Computed values

LDA gives HfTe (I4_1md) an average volume per atom of 23 Å³/atom.
optB88-vdW predicts that Cs2Rb2OIBr (I4mm) has an average volume per atom of 39 Å³/atom.
optB86b-vdW predicts that PdNb2Te6 (C2/m) has a near-Fermi-level density of states (DOS, window half-width ≈ 0.2 eV) of 0.303 states/eV per atom.
r2SCAN predicts that Li4CaN2 (I4_1/amd) has a hole conductivity effective mass (directional harmonic mean) of 3.214 m_e.
r2SCAN gives isoferroplatinum (FePt3) (remark: not the ground state) a lowest ω_opt(Γ) (< 0 if imaginary) of 105.4 cm-1.
PET-OMAD-S (machine-learned potential) gives MgCd2S3 (I-4m2) (+1.5% strain applied along the [001] axis) an E_strained − E_unstrained of 0.441 meV atom⁻¹ and an axial stress under uniaxial loading (tensile positive) of 0.403 GPa.
r²SCAN+D3(BJ) gives AlSbSe3 (C2/m) (constrained to the AlAsSe3 lattice) (remark: without LO-TO splitting) a highest Γ-point phonon frequency of 393 cm-1.
SevenNet-0 (machine-learned potential) gives SrNi (P63/mmc) an enthalpy of formation of 0.0 eV per atom.